SrSi2-type BaSi2, As_Si, 1 in 16 by DFT (r2SCAN) (remark: doubtful: the moment doesn't fit the electron count, so bands are partly filled on this k-mesh) → net spin moment of the cell 0.778 μB, largest spin moment on one atom 0.060 μB
Sr2Zn2Sb2O (P63/mmc, hexagonal), neutral V_Sr (3-fold site), 42-atom cell by r²SCAN+D3(BJ)-ATM (remark: doubtful: the moment doesn't fit the electron count, so bands are partly filled on this k-mesh) → net spin moment of the cell 0.889 μB, largest spin moment on one atom 0.048 μB
Zr2FePtSb2 (I-42d, tetragonal), Mn_Fe, 1 in 4 by optPBE-vdW → net spin moment of the cell 1 μB, largest spin moment on one atom 0.966 μB
Li6CoO4 (P42/nmc), S substituting for O, 1 in 16 by DFT (r2SCAN) → net spin moment of the cell 12 μB, largest spin moment on one atom 2.486 μB
SnSi10C (Pm, monoclinic), neutral V_Si (site 7 of 10), 48-atom cell by DFT (LDA) (remark: doubtful) → net spin moment of the cell 0.002 μB, largest spin moment on one atom 0.000 μB
weberite (Na2MgAlF7), neutral V_F (next to 1 Al and 1 Mg), 44-atom cell by DFT (r2SCAN) → net spin moment of the cell 1 μB, largest spin moment on one atom 0.063 μB
wolframite-type ScNbO4 (P2/c, monoclinic), Zn_Nb, 1 in 4 by DFT-PBEsol → net spin moment of the cell 3 μB, largest spin moment on one atom 0.511 μB
CdAs2 (I4122, tetragonal), Ru_Cd, 1 in 8 by DFT (LDA) → net spin moment of the cell 1.926 μB, largest spin moment on one atom 1.181 μB
HfGe3O8 (P2/m), neutral Hf vacancy, 48-atom cell by DFT (r2SCAN) (remark: doubtful: the moment doesn't fit the electron count, so bands are partly filled on this k-mesh) → net spin moment of the cell 3.889 μB, largest spin moment on one atom 0.764 μB
Al2O3 (Pbcn), Au substituting for Al, 1 in 16 by r²SCAN+rVV10 → net spin moment of the cell 2 μB, largest spin moment on one atom 0.887 μB
SnGeO3 (P21/c, monoclinic), Sb_Ge, 1 in 8 by DFT (LDA) (remark: doubtful) → net spin moment of the cell 0.153 μB, largest spin moment on one atom 0.031 μB
LaY3O6 (R3, rhombohedral), neutral V_La, 70-atom cell by DFT (r2SCAN) → net spin moment of the cell 3 μB, largest spin moment on one atom 0.599 μB